compound; space group; case; method; remark; result
CaYPd6; P4/mmm; La substituting for Ca, 1 in 4; PBEsol; -; density of states within about 0.4 eV of the Fermi energy 0.721 states/eV per atom
MnIr2Ni6(1 0 0) surface; P-1; 8.6 Å thick film; PBEsol; not the ground state; γ_surf 3.20 J m-2
BiSbTe3; -; neutral bismuth-on-antimony antisite defect (BiSb) in a sheet, 20-atom supercell; PBE0@PBE; -; "calculated largest eigenvalue gap in the neighborhood of the Fermi level 1.844 eV; calculated occupied-unoccupied gap 1.844 eV"
Ca3Ir2Ga; R-3c; germanium-on-gallium substitution (GeGa), sublattice concentration 1/4; PBEsol; -; density of states within about 0.4 eV of the Fermi energy 0.511 states/eV per atom
LaCo2Zn5; -; (010) film, about 7 Å thick (on the ordered crystal's own axes), with Ga for the outermost Zn; HSEsol; -; workfunction 4.07 eV
CeC2; -; (110) film, about 10 Å thick, with Ca for the outermost Ce; HSE06; -; "density of states within about 0.2 eV of the Fermi energy 0.092 states/eV per atom; spin polarization P close to the Fermi level -1.65 %; largest single-site spin moment (m_max) 0.885 Bohr magnetons"
RhIn2(1 1 1) surface; Fm-3m; 7.2 Å thick film; LDA+SOC; -; workfunction 4.46 eV
Ca2Ru2O7; I4_1/amd; selenium-on-ruthenium substitution (SeRu), sublattice concentration 1/8; HSE06; -; density of states within about 0.4 eV of the Fermi energy 0.295 states/eV per atom